First-principles data

Task: estimate the HSE06 result for the In–Fe complex (In_Si–Feᵢ) in diamond cubic silicon (Fd3̄m) (charge +1, spin 2, about Cs symmetry, nucleus: Si with 4 Si at 2.35 to 2.40 Å and 1 Fe at 2.74 Å, 2.74 Å from the atom with the most spin, mean of 2 alike) (remark: the isotropic part lacks core polarization).
Answer: principal ²⁹Si hyperfine value (smallest in size) -3.38 MHz, principal ²⁹Si hyperfine value (middle in size) -4.49 MHz and principal ²⁹Si hyperfine value (largest in size) -6.37 MHz